1. baddeleyite-type hafnium dioxide, Cu at an interstitial site (Cu_i), in the q = -1 charge state: r²SCAN (remark: such values missed their lab check, which had only other elements; the frozen core may make Hf's shifts 10 to 20% too large) initial-state Hf 4f binding-energy shift from the perfect crystal (one atom 2.5 Å from the defect's centre) -0.70 eV, initial-state Hf 4f binding-energy shift from the perfect crystal (one atom 2.6 Å from the defect's centre, the lower in value of 2 sorts there) -0.55 eV, initial-state Hf 4f binding-energy shift from the perfect crystal (one atom 2.6 Å from the defect's centre, the higher in value of 2 sorts there) -0.09 eV, initial-state Hf 4f binding-energy shift from the perfect crystal (one atom 2.8 Å from the defect's centre, the lower in value of 2 sorts there) -0.44 eV, initial-state Hf 4f binding-energy shift from the perfect crystal (one atom 2.8 Å from the defect's centre, the higher in value of 2 sorts there) -0.10 eV, initial-state Hf 4f binding-energy shift from the perfect crystal (one atom 3.0 Å from the defect's centre) -0.06 eV